* CsTlGeBr2Cl2 in I4mm: r2SCAN+rVV10 energy separation ΔE to the next valence band 1.88 eV
* C10H10O4 in P-1: r2SCAN+rVV10 energy separation ΔE to the next valence band 0.24 eV
* BaAgZrF₇ in Pnma, #62: r2SCAN meta-GGA energy separation ΔE to the next valence band 0.00 eV
* SrCa₂BiN in P4/mmm, #123: r2SCAN+rVV10 energy separation ΔE to the next valence band 0.03 eV